Computed values

We ran r²SCAN on bcc Mo asymmetric Σ75 (3 -4 0)/(2 -11 10) GB, 52.2° misorientation, with interstitial S (site 49 of 93, sorted from most to least stable with an ML potential, 0.67 solute atoms nm⁻²) and found that its shortest S-Mo distance is 2.34 Å, its Bader charge of the S solute is -1.19 e and its Voronoi volume of the S solute is 14.1 Å³.